{"formula": "AlZrHf2", "sg": "Pmm2", "case": "Sc incorporated on the Hf sublattice (ScHf) (next to 4 Al, 6 Hf and 2 Zr), 1 in 16", "xc": "r²SCAN", "substitution energy [eV]": 0.06}
{"formula": "AlInSc2O6", "sg": "R3", "case": "Pb incorporated on the Al sublattice (PbAl), 1 in 4", "xc": "r²SCAN", "a-axis lattice constant [Å]": 5.314, "unit-cell edge length c [Å]": 14.18, "average bond length at the dopant site (6 nearest neighbors) [Å]": 2.290, "atomic volume change ΔΩ/Ω0 [%]": 4.327}
{"formula": "AlScLa2O6", "sg": "R-3", "xc": "GGA-PBE", "computed E_gap [eV]": 4.38}
{"formula": "β-MoGe2(001) surface", "case": "4.1 Å film", "xc": "PBE+rVV10L", "N(E) within ~0.2 eV of EF [states/eV per atom]": 1.330}
{"formula": "Bi2PCl2I", "sg": "Pmn21", "case": "sheet, 1 layer", "xc": "PBE+D3(BJ)", "energy of cleavage [J/m^2]": 0.31}
{"formula": "alpha-AgF2", "case": "free-standing 2D crystal, 1 layer", "xc": "vdW-DF", "N(E) within ~0.2 eV of EF [states/eV per atom]": 1.002}
{"formula": "Cu2O", "sg": "Pn-3m", "case": "(111) surface, 10.0 Å film", "xc": "vdW-DF-cx", "CBM depth below vacuum [eV]": 4.51, "observed": "Cu2O (cuprite, Pn-3m): electron affinity 3.3 eV (approximate)"}
{"formula": "PtIn2", "sg": "Fm-3m", "case": "neutral Pt vacancy, 24-atom cell", "xc": "GGA-PBEsol", "average outward breathing displacement of the defect's nearest neighbours [Å]": -0.061, "maximum host-atom displacement [Å]": 0.061}